Simulation summary

The (11-20) surface of Al2CTe (R3m) (5.4 Å film) was studied in DFT-LDA, where its ionization energy equals 4.58 eV.